Calculated properties

r2SCAN ΔSCF on r2SCAN+rVV10 geometries predicts that a C atom (in C2H8NSi; bonded to 3 H and N; one of 2 alike) of the adsorbed product of the step O-SiH(NMe2)2* → O-SiH2(NMe2)* + MeN=CH2 (earlier: SiH(NMe2)3 binds at O-H and loses NMe2 as HNMe2) on (101)-oriented α-cristobalite SiO2 with a single-silanol surface concentration of 4.9 × 10¹⁴ cm⁻² (adsorbate coverage of 0.61 per nm²) (remark: not checked against measurements; the product may have lower forms) has a ΔBE(C 1s) vs. C bonded to 3 H and N in SiH(NMe2)3(g) of 0.29 eV, an initial-state C 1s binding-energy shift vs. C bound to 3 H and N in gas-phase tris(dimethylamino)silane (TDMAS) of 0.85 eV and a final-state (screening) part of the C 1s shift (relative to C bonded to 3 H and N in gaseous SiH(NMe2)3) of -0.56 eV.